Calculated properties

- W2C (space group P-31m, no. 162): r²SCAN, from the optical spectrum ħω_p (Drude) 5.07 eV
- Sn4SbTe3 (space group I4/mmm): r²SCAN, from the optical spectrum ħω_p (Drude) 4.02 eV